Q: What does B2GP-PLYP-D3(BJ)//ωB97X-D3(BJ) give for the gas-phase dissociative electron attachment e⁻ + imidazole → C3H3N2⁻ (SMILES C1=CN=C[N]1) + H (remark: not checked against measurements)?
A: The thermodynamic threshold (T = 0 K) is 1.48 eV.

Q: What does r²SCAN with HSE06 band edges + a hydrogenic model with r²SCAN's band mass give for a silver interstitial in wurtzite GaN (in the growth that favours it most, with chemical potentials relative to the elements of 0 eV for Ag) (remark: a lower state may be missing; not checked against measurements)?
A: The defect formation energy at the valence band maximum (q = 0) is 8.23 eV.

Task: estimate the PBEsol ΔSCF on HSE06 geometries result for an N atom (bonded to 1 Si at 1.84 Å, 1 Al at 1.91 Å and 2 Ga at 1.98 to 2.06 Å; 5.1 Å from the defect's centre; 0.7 Å into the Al0.25Ga0.75N from the interface at the N face (000-1) of Al0.25Ga0.75N) at an N vacancy (charge +3; 1.8 Å into the amorphous Si3N4 from the interface at the N face (000-1) of Al0.25Ga0.75N) in a stack of Si3N4 on polar-face Al0.25Ga0.75N (remark: atoms' shifts narrowly missed their lab check; one small model of the interface).
Answer: N 1s BE shift vs. the same atom without the defect 2.52 eV, initial-state part of the defect-induced N 1s BE shift (same atom, with vs. without the defect) 2.57 eV and final-state contribution to the N 1s core-level shift relative to the same atom without the defect -0.05 eV

Q: What does HSE06 on r²SCAN geometries give for an In atom (neighbours O at 2.13, 2.13, 2.17, 2.21, 2.23 and 2.45 Å; nearest metal In at 3.13 Å; 2.57 Å from the defect) at interstitial H (charge 0; as H on metal; nearest metals Zn at 1.8 Å, Zn at 1.9 Å, Zn at 2.4 Å, In at 2.6 Å and In at 2.9 Å) in amorphous oxide of In and Zn in the atomic ratio 2:1 (remark: a learned potential made the glass; the structure isn't a minimum in HSE06; this form is never the stable one in HSE06)?
A: The spin-up minus spin-down s-electron count in the atomic PAW sphere is -0.002 electrons, the p-projected spin density integrated over the atomic PAW sphere is -0.001 electrons and the d-projected spin population within the atomic PAW sphere is 0.001 electrons.

Task: estimate the B3LYP-D4/C-PCM result for the transition state in the aqueous cleavage of the Ga-N bond of GaCl2(H2O)-NH2 (a cluster model of GaN) by acid hydrolysis with H3O⁺ (3 further explicit waters, etchant at 1 mol/L, hydrolysis; at this point: Ga-N breaks and H transfer).
Answer: Ga–N_LG distance (LG: leaving group) 2.868 Å and absolute value of the imaginary frequency 185 1/cm

Task: estimate the scalar-relativistic ωB97M-V result for an isolated pair of neutral Al and Cd atoms (lowest electronic state found, relative to the separate atoms) (remark: not checked against measurements).
Answer: V(r = 0.5 Å) 1180.9 eV, V(r = 0.6 Å) 677.8 eV, V(r = 0.7 Å) 417.2 eV, V(r = 0.8 Å) 268.4 eV, V(r = 0.9 Å) 168.9 eV and V(r = 1 Å) 105.7 eV

Q: What does r²SCAN give for an O atom (bonded to 3 In and 1 Ga; 3.67 Å from the defect) at an O vacancy holding one H (charge -1; as H on metal; the missing O was bonded to 1 In and 2 Zn; nearest metals Zn at 1.9 Å, Zn at 2.2 Å, In at 2.4 Å, In at 2.8 Å and Zn at 3.1 Å) in amorphous 2:1:3 indium-gallium-zinc oxide (remark: such values missed their lab check; a learned potential made the glass; it may ionize in a larger cell; metals trap two of the electrons, and in HSE06 such forms are almost never as stable as charge +1)?
A: The C_Q(¹⁷O) is -2.82 MHz and the electric field gradient asymmetry parameter is 0.39.

Task: estimate the RPBE//r²SCAN+rVV10 result for the ligand transfer F* + SiCl2(CH3)2 → Cl* + SiFCl(CH3)2, which hands Cl to a top Zr atom (originally bonded to 5 F and 3 O) on fluorine-terminated m-ZrO2(-111) with a F surface density of 18.0 nm⁻² (1.33 nm² cell) (remark: not checked against measurements; the product has a lower form; the starting site has a lower form; the surface is metastable, as it has a lower form).
Answer: ΔE_r from isolated reactants to desorbed products 1.11 eV and product desorption energy 0.12 eV

Q: What does r²SCAN give for a cobalt-on-gallium substitution in beta-Ga2O3 (space group C2/m, No. 12) (in its lowest form at each charge) (remark: the supercell may bias an open shell's anisotropy; not checked against measurements)?
A: The P_min (q = +1, E_F at VBM), lowest principal value of the elastic dipole tensor P_ij (P > 0 for expansion) is -6.1 eV, the intermediate principal value of the elastic dipole tensor (positive = expansive) for charge state +1, Fermi level at the VBM is -5.0 eV and the maximum eigenvalue of the elastic dipole tensor P_ij for q = +1 and E_F = E_VBM (positive = expansive) is -4.7 eV.

Task: estimate the HISS result for V_O–2F complex near the interface of a-Al2O3 on a-In3GaZn2O8 (2.6 Å into the amorphous In3GaZn2O8 from interface 1) (remark: one site in one model; the defect moves or rebonds away from this site; a lower structure may be missing; not checked against measurements).
Answer: energy of reaction for passivation, atoms referenced to F2 molecules, Fermi energy at midgap of a-In3GaZn2O8 (negative = exothermic) -5.86 eV and passivation reaction energy using 2 HF as the source and giving off H2 (negative for exothermic), with E_F at mid-gap of amorphous In3GaZn2O8 0.22 eV

Task: estimate the harmonic transition-state theory on optB88-vdW//rev-vdW-DF2 result for the surface reaction cyclo[C(C(C)(CH2))CH(O)CHC(C)CHCH](a) → cyclo[C(C(C)(CH2))CH(O)CC(C)CHCH](a) + H(a) on the Ru(0001) facet (remark: the same calculation in rev-vdW-DF2 missed its lab check on barriers).
Answer: log10 of the forward rate constant in s⁻¹ at 200 °C -0.3, log10 of the forward rate constant in s⁻¹ at 300 °C 2.2, log10 of the forward rate constant in s⁻¹ at 400 °C 3.9 and base-10 logarithm of the per-site reverse rate constant in s⁻¹ at 300 °C and unit coverages 8.6

Q: What does LAK on r²SCAN geometries give for an In atom (neighbours O at 2.10, 2.10, 2.13 and 2.14 Å; H at 2.06 Å; nearest metal Zn at 3.05 Å; 2.06 Å from the defect) at interstitial H (charge 0; as H on metal; nearest metals Zn at 1.8 Å, In at 2.1 Å, In at 2.7 Å, Ga at 3.2 Å and In at 3.5 Å) in a-InGaZnO4 (cooling rate 270 K/ps) (remark: a learned potential made the glass; the structure isn't a minimum in HSE06; this form is never the stable one in HSE06)?
A: The spin-up minus spin-down s-electron count in the atomic PAW sphere is -0.008 electrons, the p-projected spin density integrated over the atomic PAW sphere is 0.006 electrons and the d-projected spin population within the atomic PAW sphere is 0.017 electrons.

Task: estimate the LC-ωPBE-D3(BJ)/SMD//B3LYP-D4 result for the breaking of the Si-N bond by HF2⁻(aq) in SiN_x modeled as the cluster SiF3-N(SiH3)2 (3 further explicit waters, etchant at 1 mol/L, associative path) (remark: this method missed its lab check; ωB97M-V's Si-N barriers are far below those from measured etch rates).
Answer: free energy of activation ΔG_act (25 °C, max. rise from reactants or any prior minimum) 33.4 kJ/mol and base-10 logarithm of the per-bond Eyring rate in s⁻¹ at 25 °C and an etchant concentration of 1 mol L⁻¹ 6.9

Q: What does r²SCAN+rVV10//rev-vdW-DF2 give for Al(Me-amd)(CH3) on RhAl(110), mixed Al/Rh termination (Me-amd: N,N'-dimethylacetamidinate) (remark: the same calculation in rev-vdW-DF2 missed its lab check)?
A: The E_f (vs. Al(s), CH4(g), NH3(g), H2(g)) is 2.55 eV.

Q: What does B2GP-PLYP-D3(BJ)//ωB97X-D3(BJ) give for the gas-phase ion-pair formation e⁻ + Ti(vinyl)4 → Ti(vinyl)3⁺ + C2H3⁻ + e⁻ (remark: not checked against measurements)?
A: The thermodynamic threshold (T = 0 K) is 8.19 eV.

Task: estimate the r²SCAN ΔSCF on r²SCAN+rVV10 geometries result for a C atom (bonded to 3 H and C; one of 2 alike) of intact adsorbed AlMe2(OiPr) on Si3N4(0001) (β phase, NH2: 6.0 nm⁻², NH: 6.0 nm⁻²) (coverage 0.67 per nm²) (remark: not checked against measurements).
Answer: C 1s binding energy shift relative to C bonded to 3 H and C in gas-phase AlMe2(OiPr) -1.83 eV, initial-state part of the C 1s shift (relative to C bonded to 3 H and C in gaseous AlMe2(OiPr)) -0.78 eV and final-state (screening) part of the C 1s shift (relative to C bonded to 3 H and C in gaseous AlMe2(OiPr)) -1.05 eV

Task: estimate the optB88-vdW//rev-vdW-DF2 result for Rh(CH2CHCH2) adsorbed on the Rh (211) facet (remark: the same calculation in rev-vdW-DF2 missed its lab check).
Answer: E_form (ref. Rh(s), CH4(g), H2(g)) 1.80 eV

Q: What does rev-vdW-DF2 give for the dissociation of adsorbed SiBrN(CH3)2 to adsorbed N(CH3)2 and SiBr on Si-terminated TiSi(210) (lattice constants b < c < a) (remark: not checked against measurements)?
A: The reaction energy at infinite separation of the adsorbed species is 0.54 eV.

Task: estimate the RPBE ΔSCF on r²SCAN+rVV10 geometries result for a surface W atom (bonded to 10 W, and to Cl and Ta of the adsorbate; 0.1 Å above the adsorbate-free surface's top heavy atom; one of 3 alike) beside reacted TaCl5 (split into Cl4Ta (on W) and Cl (on W)) on clean W(110) (coverage 0.88 per nm²) (remark: its lab check passed, but had no case like this; other products may be lower).
Answer: E_B(W 4f7/2) (E_F = 0, calibrated to one experimental line) 31.37 eV and W 4f7/2 CLS relative to the substrate component -0.02 eV

Task: estimate the HSE result for a hydrogen interstitial in m-HfO2 (net spin 1 μB at charge 0 and 0 μB at charge -1) (remark: one charge is never the lowest (negative U)).
Answer: (0/-) level relative to the valence band maximum 2.68 eV and (0/-) level's depth below the conduction band minimum 3.04 eV

Task: estimate the GGA-PBEsol result for interstitial B in a stack of amorphous Al2O3 between Mo(110) electrodes with 6.2 more O per nm² (1.2 Å from the electrode's outer plane at interface 1, 8.9×10¹³ per cm²) (remark: one site in one model; not checked against measurements).
Answer: formation energy at the electrode's Fermi level (against α-rhombohedral B) -0.39 eV

Q: What does rev-vdW-DF2 give for subsurface interstitial Si under the Al/Sc-terminated Al3Sc(111) surface (1.1 Si atoms/nm², most stable site 2.15 to 4.3 Å deep) (remark: a host atom moved far off its site; metastable, as a structure with a displaced host atom lies over 1 eV lower)?
A: The lowest of the three Si normal-mode frequencies in a rigid host is 277 1/cm, the median of the three silicon vibration frequencies in the rigid-lattice approximation is 278 1/cm and the Si local vibrational mode (LVM) frequency, highest of three, host frozen is 354 1/cm.

Q: What does LAK on r²SCAN geometries give for an O atom (bonded to 2 Ga and 1 Zn; 3.49 Å from the defect) at interstitial H (charge -1; as H on metal; nearest metals Zn at 1.7 Å, Zn at 1.7 Å, Ga at 2.8 Å, Ga at 3.0 Å and Ga at 3.4 Å) in amorphous 1:3:2 indium-gallium-zinc oxide (remark: such values missed their lab check; a learned potential made the glass; usually not the lowest form at this charge)?
A: The C_Q(¹⁷O) is 6.01 MHz.

Q: What does HSE06 ΔSCF on r²SCAN geometries give for a vacancy of Hf in HfZrO4 (space group Pc) (polar orthorhombic phase, Hf and Zr in alternate (001) planes, charge -4, atom: O with 1 Zr at 1.96 Å and 1 Hf at 1.99 Å, 2.2 Å from the defect) (remark: such values missed their lab check)?
A: The O 1s binding energy shift with respect to the corresponding site in the pristine bulk is -1.45 eV and the O 1s core-level shift with respect to the site-averaged pristine bulk value is -1.69 eV.

Task: estimate the r²SCAN with a full core hole result for an O atom (neighbours Ga at 1.88 Å (which has 5 O), In at 2.07 Å (6 O), In at 2.20 Å (6 O)) in amorphous 2:1:1 indium-gallium-zinc oxide (defect-free, quenched sample 1, 1 eV broadening, energy scale calibrated to ZnO's measured peak) (remark: not checked against measurements; a learned potential made the glass).
Answer: peak absorption cross section at the oxygen K edge (1st peak out of 4) 1.21 Mb, maximum cross-section σ_max of O K-edge absorption peak 2 of 4 0.60 Mb, σ_abs at the 3rd of 4 O K-edge peaks 0.60 Mb and O K-edge NEXAFS peak height (absolute cross section, 4th of 4 peaks) 0.57 Mb

Q: What does GGA-PBEsol give for platinum cluster containing 6 atoms, supported on copper(111) (lowest form found, unreacted with the surface) (remark: the same calculation in r2SCAN+rVV10 missed its lab check; a larger cell may hold a lower, longer shape; the program warned about an electronic state)?
A: The per-atom atomization energy of the supported cluster, to free atoms and the bare surface is 5.71 eV.

Task: estimate the r²SCAN-D4//ωB97X-D3(BJ) result for dissociative electron attachment to gas-phase GaCl2(PH3) yielding GaCl(PH3)⁻ + Cl (remark: not checked against measurements).
Answer: thermodynamic threshold (T = 0 K) 2.26 eV

Task: estimate the r²SCAN result for interstitial O at the coincidence interface of tetragonal MoSi2(110) with TiN(001) (one solute atom per 1.06 nm², matched at 6:12 surface cells, rotated by 1.7°, TiN strained by 2.7% and -3.8%) (remark: this method missed its lab check; an idealized interface, with no sites tried inside the TiN).
Answer: ΔW_sep per solute atom (Rice-Wang), solute on the MoSi2 fracture surface, negative for embrittlement -1.15 eV and ΔW_sep (solute on the MoSi2 fracture surface) -0.17 J m⁻²

Q: What does optB88-vdW//rev-vdW-DF2 give for the reaction CH2C(O)CC(C)O* + O* → CHC(O)CC(C)O* + OH* on the Mo(321) surface (remark: not checked against measurements)?
A: The reaction energy at infinite separation of the adsorbed species is 0.18 eV.

Q: What does PBEsol on r²SCAN geometries give for Ga on B's site at the coherent twin boundary on (111) in cubic BN (space group F-43m, No. 216) (a rotation twin, charge 0) (remark: not checked against measurements)?
A: The segregation energy at the site closest to the fault plane (negative = bound) is -0.148 eV and the ΔE_seg (most favorable site near the fault, negative = segregation favored) is -0.139 eV.

Task: estimate the optB88-vdW//rev-vdW-DF2 result for the reaction 3 Ir(C2H4)2Cp(g) + 5 SiH4(g) → Ir3Si5(s) + 3 CpH(g) + 6 C2H4(g) + 17/2 H2(g) (remark: this method missed its lab check, putting depositions too far uphill).
Answer: electronic contribution to the reaction energy -5.61 eV, ΔG_rxn (200 °C, each gas at 1 bar) -11.88 eV, ΔG_rxn (300 °C, each gas at 1 bar) -13.10 eV and ΔG_rxn (400 °C, each gas at 1 bar) -14.33 eV

Task: estimate the r²SCAN result for tetragonal (P42/nmc) Hf0.5Zr0.5O2 with Sc on 12.5% of the cation sites and compensating vacancies on 3.12% of the O sites (clamped to the polar phase's (001) plane at -2% biaxial strain, in its own lowest orientation, one quasi-random Hf14Zr14Sc4O62 cell) (remark: the same calculation in r2SCAN+rVV10 missed its lab check; the tetragonal cell is distorted, and is tetragonal only on average).
Answer: average clamped static dielectric constant 30.2, static ε_r normal to the film (constant strain, C_4 axis along the film normal) 21.0, lowest principal low-frequency permittivity at constant strain, electronic plus ionic 20.9, middle eigenvalue of the static dielectric tensor at fixed strain 28.1 and highest principal static relative permittivity at constant strain 41.5